DFT results

DFT-HSE06 run on In₄N₂PSb [Amm2, no. 38] finished: density of states within about 0.2 eV of the Fermi energy = 0.086 states/eV per atom
PBEsol+SOC run on CoRhSr₂N [P4/mmm, no. 123] finished: density of states within about 0.2 eV of the Fermi energy = 0.931 states/eV per atom, maximum spin magnetic moment on a single atom = 1.641 Bohr magnetons, max. abs. orbital moment on a single atom = 0.209 Bohr magnetons
HISS run on Sn₂Ni₃Co [P-3m1, no. 164], biaxial ε_∥ = -2.4%, (0001) plane finished: density of states within about 0.2 eV of the Fermi energy = 0.419 states/eV per atom
vdW-DF-C09 run on AlPt₈ [I4/mmm, no. 139], -3% [001] uniaxial strain, lateral dimensions fixed finished: density of states within about 0.2 eV of the Fermi energy = 0.877 states/eV per atom, strain energy = 14.78 meV per atom, σ_uniaxial (tensile > 0) = -11.03 GPa
vdW-DF-C09 run on ZrPtSe3Te [Cm], at 1.5 GPa finished: density of states within about 0.2 eV of the Fermi energy = 0.253 states/eV per atom
TM run on Pb₂ZnTi [P4/mmm, no. 123] finished: density of states within about 0.2 eV of the Fermi energy = 0.652 states/eV per atom
DFT-r2SCAN run on IrMoTaTi [F-43m, no. 216] finished: density of states within about 0.2 eV of the Fermi energy = 0.242 states/eV per atom, mean Fermi velocity ⟨v_F⟩ = 4.657 10⁵ m/s, G_H = 122.0 GPa, VRH Young's modulus = 314.5 GPa, elastic tensor component C11 = 467.7 GPa, elastic tensor component C12 = 138.7 GPa
MN12-L run on SrAlB2O6 [R-3], at 2 GPa finished: density of states within about 0.2 eV of the Fermi energy = 0.761 states/eV per atom
DFT-PBEsol run on LaPtO4 [P-1], on the lattice of LaNiO4 finished: density of states within about 0.2 eV of the Fermi energy = 0.572 states/eV per atom
MS1 run on LaNiRhSn2 [P4/nmm], -4.5% biaxial strain in the (001) plane (remark: doubtful) finished: density of states within about 0.2 eV of the Fermi energy = 0.503 states/eV per atom
SCAN+rVV10 run on V₂Zr₂C₃N [R-3m, no. 166] finished: density of states within about 0.2 eV of the Fermi energy = 0.510 states/eV per atom
rVV10 run on Zr₄TiHfSi₄ [P4/m, no. 83] finished: density of states within about 0.2 eV of the Fermi energy = 0.889 states/eV per atom
LAK run on BaPtZn3 [Pm-3m] finished: density of states within about 0.2 eV of the Fermi energy = 0.398 states/eV per atom
DFT-PBEsol run on LiS₈ [Cm, no. 8], at 3 gigapascals finished: density of states within about 0.2 eV of the Fermi energy = 0.191 states/eV per atom
vdW-DF2 run on Zr₃Sb₄ [I4/mmm, no. 139] finished: density of states within about 0.2 eV of the Fermi energy = 0.499 states/eV per atom
MGGAC run on alpha-Bi, +1.5% [11-20] uniaxial strain, lateral dimensions fixed (remark: doubtful: the k-mesh, or the interpolation on it, may be too coarse) finished: density of states within about 0.2 eV of the Fermi energy = 0.055 states/eV per atom